Calculated properties

crystal & symmetry & case & method & remark & result \\
\hline
tetragonal Au$_4$Ag$_2$ZnCd & I4/mmm, tetragonal & - & DFT-HSE06 & - & density of states within about 0.4 eV of the Fermi level 0.228 states/eV per atom; highest zone-centre vibration of the computed cell 153.8 cm⁻¹ \\
delta-NbN & - & - & LAK & - & density of states within about 0.4 eV of the Fermi level 0.492 states/eV per atom \\
monoclinic Ge$_4$S$_7$Te & Pm, monoclinic & keeping the Hf$_4$S$_7$Te lattice & rVV10 & - & density of states within about 0.4 eV of the Fermi level 0.294 states/eV per atom \\
Fe4CoGa & P4/mmm & - & DFT-r2SCAN & - & density of states within about 0.4 eV of the Fermi level 0.564 states/eV per atom; spin polarisation near the Fermi level -45.74 %; largest spin moment on one atom 2.904 μB \\
monoclinic Pb$_6$S$_5$ & C2/m, monoclinic & +2% biaxial strain in (001), no Poisson relaxation & revTPSS & - & density of states within about 0.4 eV of the Fermi level 0.185 states/eV per atom \\
tetragonal Hf$_5$ZrRh$_4$Cu$_2$ & I4/mmm, tetragonal & - & DFT-r2SCAN & - & density of states within about 0.4 eV of the Fermi level 0.729 states/eV per atom; highest zone-centre vibration of the computed cell 186.4 cm⁻¹; energy of mixing from Hf3Rh2Cu and Zr3Rh2Cu in the P4/mmm structure 6.818 meV/atom \\
PdTeSe & P3m1 & - & TM & - & density of states within about 0.4 eV of the Fermi level 0.436 states/eV per atom \\
monoclinic Bi$_2$Rh & C2/m, monoclinic & - & DFT-PBEsol & doubtful & density of states within about 0.4 eV of the Fermi level 0.733 states/eV per atom \\
orthorhombic LiCaZn$_4$Ga$_2$Al$_2$ & C222, orthorhombic & - & DFT-PBEsol & - & density of states within about 0.4 eV of the Fermi level 0.359 states/eV per atom; highest zone-centre vibration of the computed cell 290.1 cm⁻¹ \\
orthorhombic Fe$_2$SnSi & Immm, orthorhombic & - & TM & - & density of states within about 0.4 eV of the Fermi level 0.685 states/eV per atom \\
monoclinic HfB & P2$_1$/m, monoclinic & - & DFT-HSE06 & - & density of states within about 0.4 eV of the Fermi level 0.348 states/eV per atom \\
CuAl2-type Zr$_2$Ni & - & - & DFT-PBEsol & - & density of states within about 0.4 eV of the Fermi level 1.107 states/eV per atom; highest zone-centre vibration of the computed cell 225.0 cm⁻¹ \\
orthorhombic Sc$_2$HfZrTi$_4$Sb$_4$ & Amm2, orthorhombic & - & DFT-r2SCAN & - & density of states within about 0.4 eV of the Fermi level 0.791 states/eV per atom; highest zone-centre vibration of the computed cell 291.1 cm⁻¹; energy of mixing from ScHfTi2Sb2 and ScZrTi2Sb2 in the I4mm structure 0.134 meV/atom \\
trigonal ZrTa$_2$Rh$_9$ & P$\bar{3}$m1, trigonal & - & optB86b-vdW & - & density of states within about 0.4 eV of the Fermi level 0.702 states/eV per atom \\
tetragonal V$_2$Se & P4/nmm, tetragonal & - & r2SCAN+D3(BJ) & - & density of states within about 0.4 eV of the Fermi level 0.748 states/eV per atom; highest zone-centre vibration of the computed cell 337.3 cm⁻¹ \\
trigonal Al$_5$InAs$_6$ & P$\bar{3}$1m, trigonal & - & DFT-r2SCAN & - & density of states within about 0.4 eV of the Fermi level 0.278 states/eV per atom \\
BaSrZn2In2 & Cm & - & r2SCAN+SOC & - & density of states within about 0.4 eV of the Fermi level 0.544 states/eV per atom; energy of mixing from BaZnIn and SrZnIn in the C2/m structure 7.941 meV/atom \\
monoclinic Ti$_2$BiSbAs$_2$ & Cm, monoclinic & - & BEEF-vdW & - & density of states within about 0.4 eV of the Fermi level 0.419 states/eV per atom; energy of mixing from Ti2BiSb3 and Ti2BiAs3 in the Fmm2 structure 7.645 meV/atom \\
tetragonal Sc$_3$SiN & P4/mbm, tetragonal & - & r2SCAN+rVV10 & - & density of states within about 0.4 eV of the Fermi level 0.670 states/eV per atom \\
tetragonal LaRu$_2$SiGeN & I4mm, tetragonal & - & DFT-PBEsol & - & density of states within about 0.4 eV of the Fermi level 0.476 states/eV per atom; highest zone-centre vibration of the computed cell 909.1 cm⁻¹ \\
Si3CSn2 & Imm2 & - & DFT-HSE06 & - & density of states within about 0.4 eV of the Fermi level 0.141 states/eV per atom \\
monoclinic FeNiPt$_8$ & P2/m, monoclinic & - & DFT-PBEsol & - & density of states within about 0.4 eV of the Fermi level 1.201 states/eV per atom; spin polarisation near the Fermi level -10.71 %; shear modulus (Hill average) 85.75 GPa; Young's modulus (Hill average) 232.5 GPa; highest zone-centre vibration of the computed cell 278.2 cm⁻¹; largest spin moment on one atom 3.087 μB \\
tetragonal NiPt$_5$Fe$_2$ & I4/mmm, tetragonal & - & DFT-r2SCAN & - & density of states within about 0.4 eV of the Fermi level 0.706 states/eV per atom; spin polarisation near the Fermi level -44.86 %; highest zone-centre vibration of the computed cell 227.8 cm⁻¹; largest spin moment on one atom 3.537 μB; energy of mixing from Ni3Fe and Pt3Fe in the Pm-3m structure -23.02 meV/atom \\
orthorhombic LaPdMnGe$_2$ & F222, orthorhombic & - & DFT-HSE06 & - & density of states within about 0.4 eV of the Fermi level 0.253 states/eV per atom; spin polarisation near the Fermi level 7.36 %; largest spin moment on one atom 4.292 μB \\